Computed values

mBJ gives monoclinic C$_{5}$FeO$_{5}$ (C2/c) (8 GPa) an electron effective mass m* of 3.11 m0.
hybrid DFT (HSE06) predicts that orthorhombic Pb$_{2}$S$_{2}$Se$_{3}$Zn$_{3}$ (Imm2) has an electron effective mass m* of 1.27 m0.
HSE06+D3 gives orthorhombic AtI$_{3}$Si (Pmn2$_{1}$) (6 GPa) an electron effective mass m* of 0.41 m0.
r²SCAN+rVV10 gives rhombohedral HgO$_{8}$S$_{2}$Sr (R$\bar{3}$) an electron effective mass m* of 0.88 m0.
MGGAC predicts that orthorhombic CS$_{2}$ (carbon bisulfide) (Pnma) (remark: doubtful) has an electron effective mass m* of 1.72 m0.
MGGAC gives trigonal Cd$_{2}$Mg$_{3}$S$_{6}$Zn (P3m1) an electron effective mass m* of 0.30 m0.
DFT (r2SCAN) predicts that Ca2SnO4 (I4/mmm) has an electron effective mass m* of 0.38 m0.
hybrid DFT (HSE06) predicts that cubic Cs$_{2}$H$_{6}$Si (Fm$\bar{3}$m) (-2% uniaxial deformation along [001]) has an electron effective mass m* of 0.43 m0.